Crystal, System, Method, Remark, "HOMO energy relative to the polar Pca2_1 film, anion-aligned [eV]", "Conduction-band-minimum shift from the polar Pca21 film's value, anion-aligned [eV]"
"Y-doped m-Hf0.5Zr0.5O2 (P21/c), 12.5 cat% Y, with 3.12% compensating O vacancies", "epitaxial constraint: polar phase (001), biaxial strain +2%, orientation of lowest energy for this phase, 1 SQS, Hf14Zr14Y4O62", HSE06 on r2SCAN+rVV10 geometries, not checked against measurements, 0.01, -0.07